Calculated properties

Calculations on the initial uptake of MoCl5 after the inhibitor aniline (100 Pa; a layer with a one-molecule gap in each cell wherever it stays) on pair of bare Mo(110) and, as its reference, amorphous SiO2 with 4.1 OH/nm² (precursor partial pressure 10 Pa) with transition-state theory on r2SCAN+rVV10 (no better than guessing on published processes) (remark: this method missed its lab check on sticking probabilities; first steps on ideal surfaces, not a film's selectivity; one patch of a glass that a learned potential made; the slab has a lower form; this approach missed its lab check on selectivity; uptake on Mo(110) may be too high; uptake on SiO2 may be too low) yield a log10 of the uptake rate on Mo(110) over that on SiO2 (250 °C) of 1.0, a log10 of the uptake rate on Mo(110) over that on SiO2 (400 °C) of 1.8 and a log10 of the uptake rate on Mo(110) over that on SiO2 (550 °C) of 2.2.